Computed values

hybrid DFT (HSE06) gives SnPt3Ge2 in P6/mmm (remark: doubtful) an electronic density of states near the Fermi level (within about 0.2 eV) of 0.300 states/eV per atom.